Computed values

When Rb$_2$Nb$_6$VCl$_{18}$(01$\bar{1}$2) (No. 148) (Rb-terminated, with Cl beneath, from the bulk band edges) is calculated with r2SCAN+U, the ionization energy is 4.44 eV. We ran HSE06 on Mg$_2$PdO$_4$(110) (No. 65) (terminated by a half layer of Mg, with 2 O beneath, from the bulk band edges) and found that its ionization energy is 4.61 eV. We ran HSE06 on BaMgCoF$_6$(111) (No. 15) (F-terminated, with Co and F beneath, from the bulk band edges) and found that its ionization energy is 6.91 eV. When Cd$_2$Mn$_3$O$_8$(001) (No. 12) (Cd-terminated, with 2 O beneath, from the bulk band edges) is calculated with r2SCAN+U, the ionization energy is 5.92 eV. We ran HSE06 on MnF$_5$(021) (No. 4) (F-terminated, with F beneath, from the bulk band edges) (remark: The electron affinity lies outside the usual range, so it may be wrong) and found that its ionization energy is 11.44 eV. We ran r2SCAN+rVV10 on C$_{10}$H$_8$Br$_4$CdN$_2$(010) (No. 14) (H-terminated, with Br, C (out of CN), a half layer of C, H, a half layer of C, a half layer of C, H, a half layer of C, N (out of CN), H and Br beneath, from the bulk band edges) and found that its ionization energy is 5.22 eV. When stillwellite-type BaBPO$_5$(21$\bar{3}$0) (terminated by O (out of BO$_2$), with BaPO$_2$ (out of Ba$_2$BP$_2$O$_2$), O, a half layer of O, BaP, BO (out of BO$_2$), O, 2 O (out of 3 O), O, BO$_2$, BaBPO$_2$ (out of Ba$_2$BP$_2$O$_2$), O, a half layer of O and BaP beneath, from the bulk band edges) is calculated with HSE06, the ionization energy is 8.06 eV. When the (101) surface of SrSmCuS3 (Pnma) (ending in Cu over half a plane of S and S, from the bulk band edges) is calculated with HSE06 (remark: 4f levels left out), the ionization energy is 6.31 eV. When chalcopyrite CuAlSe$_2$(110) (No. 122) (CuAlSe$_2$-terminated, with CuAlSe$_2$ beneath, from the bulk band edges) is calculated with r2SCAN, the ionization energy is 5.32 eV. When the (001) surface of LaBiOSe2 (P4/nmm) (ending in Se over Bi, from the bulk band edges) is calculated with r2SCAN+rVV10, the ionization energy is 5.62 eV. We ran r2SCAN+U on SrMn(SeO$_3$)$_2$(001) (No. 14) (MnSeO-terminated, with a half layer of O, a half layer of O and O beneath, from the bulk band edges) and found that its ionization energy is 5.32 eV. We ran r2SCAN+U on La$_2$MgVO$_6$(0001) (No. 148) (LaO$_3$-terminated, with V beneath, from the bulk band edges) and found that its ionization energy is 3.72 eV. We ran r2SCAN+rVV10 on the (20-1) surface of monoclinic GeP (C2/m) (ending in P over 2 P, from the bulk band edges) and found that its ionization energy is 4.95 eV. When ZnMnSi$_2$O$_6$(010) (No. 15) (terminated by Zn (out of ZnO$_2$), with 2 O (out of ZnO$_2$) and Mn beneath, from the bulk band edges) is calculated with r2SCAN+U, the ionization energy is 5.87 eV. When the (110) surface of GaNb3O9 (Pmc21) (ending in 2 O over Ga and O, from the bulk band edges) is calculated with r2SCAN, the ionization energy is 7.75 eV. We ran HSE06 on SrCaF$_4$(01$\bar{1}$5) (No. 166) (F-terminated, with Sr beneath, from the bulk band edges) and found that its ionization energy is 8.57 eV. We ran HSE06 on Na$_{14}$Mn$_2$O$_9$(2$\bar{1}$$\bar{1}$1) (No. 147) (Na-terminated, with Na and Na$_3$Mn beneath, from the bulk band edges) and found that its ionization energy is 2.70 eV. When SrGa$_2$As$_2$(001) (No. 10) (Ga-terminated, with As and Sr beneath, from the bulk band edges) is calculated with r2SCAN, the ionization energy is 3.39 eV. We ran HSE06 on SrAg$_2$MnV$_2$O$_8$(10$\bar{2}$) (No. 15) (O-terminated, with O, O and V beneath, from the bulk band edges) and found that its ionization energy is 6.43 eV. When Cd$_3$BeTe$_4$(210) (No. 215) (terminated by a half layer of Cd, with Te, Cd (out of CdBe) and Te beneath, from the bulk band edges) is calculated with HSE06, the ionization energy is 5.32 eV. We ran r2SCAN+U on LaMoO$_4$(010) (No. 15) (terminated by 2 O, with La beneath, from the bulk band edges) and found that its ionization energy is 5.14 eV. We ran r2SCAN on MgZnS$_2$(110) (No. 33) (ZnS-terminated, with MgS beneath, from the bulk band edges) and found that its ionization energy is 6.54 eV. When B4 MgSe(11$\bar{2}$0) (MgSe-terminated, with MgSe beneath, from the bulk band edges) is calculated with HSE06, the ionization energy is 6.86 eV. We ran r2SCAN on antifluorite Mg$_2$Ge(111) (No. 225) (Mg-terminated, with Ge beneath, from the bulk band edges) and found that its ionization energy is 3.22 eV. We ran r2SCAN+rVV10 on the (001) surface of Rb2GeS3 (C2/m) (ending in S over Rb, from the bulk band edges) and found that its ionization energy is 5.18 eV. When Pb$_2$O$_3$(01$\bar{1}$8) (No. 148) (terminated by a half layer of O, with Pb, a half layer of O and Pb beneath, from the bulk band edges) is calculated with HSE06, the ionization energy is 6.10 eV. We ran r2SCAN on Cs$_2$PtH$_6$(111) (No. 225) (Cs-terminated, with 3 H beneath, from the bulk band edges) and found that its ionization energy is 5.08 eV. When Sr$_2$Ca$_3$Sb$_4$(100) (No. 14) (Sb-terminated, with Sr beneath, from the bulk band edges) is calculated with r2SCAN+rVV10, the ionization energy is 4.65 eV. We ran HSE06 on MgB$_2$C$_2$(112) (No. 64) (terminated by a half layer of B$_4$C$_2$, with C beneath, from the bulk band edges) and found that its ionization energy is 5.24 eV. When Ba$_2$SrO$_3$(102) (No. 70) (terminated by a half layer of Ba$_2$O$_2$, with BaSrO$_2$ beneath, from the bulk band edges) is calculated with r2SCAN, the ionization energy is 3.27 eV. When Ba$_6$SrZr(BO$_3$)$_6$(10$\bar{1}$1) (No. 148) (Ba-terminated, with 2 O beneath, from the bulk band edges) is calculated with r2SCAN, the ionization energy is 4.14 eV. We ran HSE06 on the (0001) surface of Rb2LiGaF6 (R-3m) (ending in half a plane of Li over RbF3, from the bulk band edges) and found that its ionization energy is 8.00 eV.